Simulation summary

* adsorbed Mo(C₆H₆)₂ on hydroxylated alpha-Al₂O₃(0001), 15.3 bridging OH/nm², intact molecule, surface coverage 0.73 nm^-2: r2SCAN+rVV10 smallest interatomic distance between non-bonded adsorbate H and surface O atoms 2.28 Å, maximum change in Mo–C bond length upon adsorption 0.028 Å
* CHF3 adsorbed on amorphous SiO2 with 4.1 Si-CH3 per nm², coverage 0.69 per nm², intact: r2SCAN+rVV10 (remark: one small patch, and a learned potential made the glass) smallest interatomic distance between non-bonded adsorbate H and surface O atoms 2.48 Å, maximum change in C–F bond length upon adsorption 0.007 Å, maximum change in C–H bond length upon adsorption -0.002 Å
* Si(nPr)(OMe)3 adsorbed on bare α-MoO3(010), coverage 0.77 per nm², intact: r2SCAN+rVV10 (remark: at best metastable, as a reacted form is lower in r2SCAN+rVV10) smallest interatomic distance between non-bonded adsorbate H and surface O atoms 2.41 Å, maximum change in Si–O bond length upon adsorption 0.015 Å, maximum change in C–O bond length upon adsorption 0.010 Å
* TiN(111) with 1 ML O on the next N sites, H on 1/3 of the O, and adsorbed CHF₃, intact molecule, surface coverage 1.08 nm^-2: r2SCAN+rVV10 (remark: an idealized termination) smallest interatomic distance between non-bonded adsorbate H and surface O atoms 2.12 Å, maximum change in C–F bond length upon adsorption 0.010 Å, maximum change in C–H bond length upon adsorption -0.001 Å